Ag3Cu3Sn2 (Pm), Cd replacing Ag (site 1 of 3), 8.33% Cd substitution by DFT-PBEsol => lattice constant a 4.853 Å, lattice parameter b 4.434 Å, length of lattice vector c 6.048 Å, average of the 12 shortest interatomic distances from the doping site 2.935 Å, ΔV/V (per-atom volumes) 0.969 %
ordered CdS0.5Se0.5 (P3m1) by DFT-PBEsol => lattice constant a 4.216 Å, length of lattice vector c 20.65 Å
MoWSe4 (P-6m2), As substituting for Se (next to 3 W), 1 in 16 by PBE+D3(BJ) => lattice constant a 3.287 Å, length of lattice vector c 12.57 Å, average of the 3 shortest interatomic distances from the doping site 2.528 Å, ΔV/V (per-atom volumes) -0.940 %
TiMoTe4 (P-6m2) by rev-vdW-DF2 => lattice constant a 3.637 Å, length of lattice vector c 13.79 Å
α-SnO by PBE+D3(BJ) => lattice constant a 3.838 Å, length of lattice vector c 4.746 Å [expt.: a = 3.81, c = 4.82 Å (B10 type)]
Ta2ReRu (Fm-3m) by DFT-PBE => lattice constant a 6.372 Å, mass per unit volume 16.67 g/cm³, mean distance to the closest neighbouring atom 2.759 Å, minimum nearest-neighbour distance 2.759 Å
Cd2HgS2Te (P3m1) by DFT-r2SCAN => lattice constant a 4.321 Å, length of lattice vector c 10.63 Å, mass per unit volume 5.961 g/cm³, mean distance to the closest neighbouring atom 2.601 Å, minimum nearest-neighbour distance 2.550 Å
SnBiSbTe4, I replacing Te (next to 3 Bi and 3 Sn) in a sheet, substitution level 1/16 by DFT-PBE => lattice constant a 4.460 Å, thickness d from the bottommost to the topmost atom 11.23 Å, average of the 6 shortest interatomic distances from the doping site 3.366 Å, relative change in area per atom 2.244 %